We ran r²SCAN on Ta(Ca) (site 3 of 3) in Ca3 Cu4 Sr1 (space group P3m1) (1 in 12) and found that its length of lattice vector a is 4.155 Å, its c-axis lattice parameter is 14.42 Å, its ⟨dNN⟩ (dopant site, 6-fold coordination) is 2.631 Å and its volume change per atom is -2.920 %. We ran r²SCAN on Ti(Bi) in Bi1 Br6 In1 K2 (space group R3) (1 in 4) and found that its length of lattice vector a is 8.017 Å, its c-axis lattice parameter is 20.50 Å, its ⟨dNN⟩ (dopant site, 6-fold coordination) is 2.619 Å and its volume change per atom is -2.713 %. We ran GGA-PBEsol on chromium diarsenide (CrAs2) (space group Pnn2) and found that its length of lattice vector a is 5.383 Å, its unit-cell parameter b is 6.253 Å and its c-axis lattice parameter is 2.982 Å. When Se1 Si1 Y2 (space group P4/mmm) is calculated with GGA-PBEsol, the length of lattice vector a is 4.052 Å and the c-axis lattice parameter is 5.717 Å. We ran r²SCAN on PtGaSi (space group F-43m) and found that its length of lattice vector a is 5.845 Å. When Re substituting for Ga in wurtzite GaP (space group P63mc) (5.56% Re) is calculated with r²SCAN, the length of lattice vector a is 3.839 Å, the c-axis lattice parameter is 6.336 Å, the ⟨dNN⟩ (dopant site, 4-fold coordination) is 2.301 Å and the volume change per atom is -0.035 %. We ran r²SCAN on Ti2VCN2 (space group I4mm) and found that its length of lattice vector a is 2.979 Å and its c-axis lattice parameter is 12.68 Å. We ran r2SCAN+D3(BJ) on zirconium ditelluride (ZrTe2) (space group P63mc) and found that its length of lattice vector a is 3.984 Å and its c-axis lattice parameter is 13.75 Å.